Compound & Space group & Case & experiment & Functional & Conduction band minimum below the vacuum level [eV] \\
\hline
PbAl₂TiO₆ & C2/c, no. 15 & (001) face, d_slab = 11.1 Å & - & vdW-DF-C09 & 3.54 \\
AlSb & P4₂/mnm, no. 136 & (110) face, d_slab = 13.3 Å & AlSb (F-43m): electron affinity 3.65 eV (single crystal, (110) face, photoelectric threshold minus gap) & r2SCAN meta-GGA & 4.21 \\
PbSnSe₂ & R3̄m, no. 166 & (112̄0) face, d_slab = 4.3 Å & - & DFT (PBEsol) & 3.45 \\
InAl₄As₄Sb & R3m, no. 160 & (112̄0) face, d_slab = 8.3 Å & - & rev-vdW-DF2 & 4.25 \\